DFT results

| compound | space group | theory | density of states within about 0.2 eV of the Fermi energy [states/eV per atom] |
|---|---|---|---|
| potassium lead tantalum oxide (KPbTa2O6) | Fm-3m | MS2 | 0.248 |